AgIn5Se4S4 [P-42m, tetragonal], 600 K / r2SCAN+rVV10 / Λ_median of heat-carrying phonons 7.4 nm / median phonon group velocity (heat-carrying modes) 1.4 km/s / median τ of heat-carrying phonons 5.5 ps
Ag2Cu2O3 [I41/amd, tetragonal], 300 K / r²SCAN / Λ_median of heat-carrying phonons 11 nm / median phonon group velocity (heat-carrying modes) 2.0 km/s / median τ of heat-carrying phonons 4.4 ps
CsPdTe [C2/m, monoclinic], 300 K / r2SCAN+rVV10 / Λ_median of heat-carrying phonons 9.4 nm / median phonon group velocity (heat-carrying modes) 1.5 km/s / median τ of heat-carrying phonons 6.0 ps
melilite-type Sm2Be2GeO7, 300 K / r²SCAN / Λ_median of heat-carrying phonons 110 nm / median phonon group velocity (heat-carrying modes) 3.5 km/s / median τ of heat-carrying phonons 24 ps
CoGe2 [Cmce], at 600 K / r²SCAN / Λ_median of heat-carrying phonons 12 nm / median phonon group velocity (heat-carrying modes) 2.9 km/s / median τ of heat-carrying phonons 3.4 ps
Pt2GaCrO8 [Cmmm], at 300 K / r²SCAN / Λ_median of heat-carrying phonons 84 nm / median phonon group velocity (heat-carrying modes) 3.7 km/s / median τ of heat-carrying phonons 20 ps
CaNi2O4 [P2/c], at 300 K / r2SCAN+U / Λ_median of heat-carrying phonons 38 nm / median phonon group velocity (heat-carrying modes) 4.1 km/s / median τ of heat-carrying phonons 8.6 ps
AlSbSe4 [C2/m, monoclinic], 600 K / r2SCAN+rVV10 / Λ_median of heat-carrying phonons 18 nm / median phonon group velocity (heat-carrying modes) 2.4 km/s / median τ of heat-carrying phonons 5.8 ps
Cs2IrBr4Cl2 [I4/mmm, tetragonal], 300 K / r2SCAN+rVV10 / Λ_median of heat-carrying phonons 10 nm / median phonon group velocity (heat-carrying modes) 1.2 km/s / median τ of heat-carrying phonons 7.9 ps
Ca2MnN3 [P-1], at 300 K / r²SCAN / Λ_median of heat-carrying phonons 18 nm / median phonon group velocity (heat-carrying modes) 3.7 km/s / median τ of heat-carrying phonons 4.4 ps
GdScO3 [Pnma], at 300 K / r²SCAN / Λ_median of heat-carrying phonons 55 nm / median phonon group velocity (heat-carrying modes) 3.2 km/s / median τ of heat-carrying phonons 14 ps
Na5PaS5 [C2/m], at 300 K / r²SCAN / Λ_median of heat-carrying phonons 25 nm / median phonon group velocity (heat-carrying modes) 2.2 km/s / median τ of heat-carrying phonons 10 ps
InGa3Sb4 [P-43m], at 600 K / r2SCAN+rVV10 / Λ_median of heat-carrying phonons 100 nm / median phonon group velocity (heat-carrying modes) 2.1 km/s / median τ of heat-carrying phonons 41 ps
FrAuSiS3 [C2/m, monoclinic], 600 K / r2SCAN+rVV10 / Λ_median of heat-carrying phonons 3.9 nm / median phonon group velocity (heat-carrying modes) 1.2 km/s / median τ of heat-carrying phonons 3.7 ps
YBiO3 [R3c, rhombohedral], 300 K / r²SCAN / Λ_median of heat-carrying phonons 35 nm / median phonon group velocity (heat-carrying modes) 2.1 km/s / median τ of heat-carrying phonons 18 ps
SrCu2O3 [Cmmm, orthorhombic], 300 K / r²SCAN / Λ_median of heat-carrying phonons 20 nm / median phonon group velocity (heat-carrying modes) 3.2 km/s / median τ of heat-carrying phonons 6.2 ps
MgSb4Te7 [P-3m1, trigonal], 300 K / r2SCAN+rVV10 / Λ_median of heat-carrying phonons 11 nm / median phonon group velocity (heat-carrying modes) 1.3 km/s / median τ of heat-carrying phonons 8.2 ps
WSeS [P-6m2, hexagonal], 600 K / r2SCAN+rVV10 / Λ_median of heat-carrying phonons 130 nm / median phonon group velocity (heat-carrying modes) 2.7 km/s / median τ of heat-carrying phonons 31 ps
CuInTeS [I212121, orthorhombic], 300 K / r2SCAN+rVV10 / Λ_median of heat-carrying phonons 100 nm / median phonon group velocity (heat-carrying modes) 1.9 km/s / median τ of heat-carrying phonons 46 ps
GaAlSb2 [I-42d], at 300 K / r2SCAN+rVV10 / Λ_median of heat-carrying phonons 1300 nm / median phonon group velocity (heat-carrying modes) 2.4 km/s / median τ of heat-carrying phonons 490 ps
RhSbS4 [C2/m, monoclinic], 300 K / r2SCAN+rVV10 / Λ_median of heat-carrying phonons 110 nm / median phonon group velocity (heat-carrying modes) 3.5 km/s / median τ of heat-carrying phonons 27 ps
zinc-blende BeTe, 300 K / r²SCAN / Λ_median of heat-carrying phonons 160 nm / median phonon group velocity (heat-carrying modes) 2.4 km/s / median τ of heat-carrying phonons 64 ps
Gd2MoO6 [C2/c, monoclinic], 300 K / r²SCAN / Λ_median of heat-carrying phonons 26 nm / median phonon group velocity (heat-carrying modes) 2.5 km/s / median τ of heat-carrying phonons 8.5 ps
HfZrO4 [I41md, tetragonal], 600 K / r²SCAN / Λ_median of heat-carrying phonons 18 nm / median phonon group velocity (heat-carrying modes) 3.3 km/s / median τ of heat-carrying phonons 4.4 ps
La2ZnPdO6 [P21/c, monoclinic], 600 K / r²SCAN / Λ_median of heat-carrying phonons 16 nm / median phonon group velocity (heat-carrying modes) 2.7 km/s / median τ of heat-carrying phonons 5.0 ps
BaHfGe2O7 [C2, monoclinic], 600 K / r²SCAN / Λ_median of heat-carrying phonons 8.5 nm / median phonon group velocity (heat-carrying modes) 2.7 km/s / median τ of heat-carrying phonons 2.9 ps
Ag2BeSnS4 [I-42m, tetragonal], 300 K / r²SCAN / Λ_median of heat-carrying phonons 6.8 nm / median phonon group velocity (heat-carrying modes) 1.9 km/s / median τ of heat-carrying phonons 2.9 ps
Cd4Te3S [Pmn21, orthorhombic], 300 K / r2SCAN+rVV10 / Λ_median of heat-carrying phonons 130 nm / median phonon group velocity (heat-carrying modes) 1.5 km/s / median τ of heat-carrying phonons 79 ps
LaAuO3 [Pbcm, orthorhombic], 300 K / r²SCAN / Λ_median of heat-carrying phonons 76 nm / median phonon group velocity (heat-carrying modes) 2.3 km/s / median τ of heat-carrying phonons 27 ps
EuCrO4 [I41/amd], at 300 K / r²SCAN / Λ_median of heat-carrying phonons 42 nm / median phonon group velocity (heat-carrying modes) 2.9 km/s / median τ of heat-carrying phonons 14 ps
Cr3Sn2Se8 [C2/m, monoclinic], 300 K / r²SCAN / Λ_median of heat-carrying phonons 39 nm / median phonon group velocity (heat-carrying modes) 2.0 km/s / median τ of heat-carrying phonons 18 ps
YBO3 [R-3c, rhombohedral], 300 K / r²SCAN / Λ_median of heat-carrying phonons 17 nm / median phonon group velocity (heat-carrying modes) 3.3 km/s / median τ of heat-carrying phonons 4.8 ps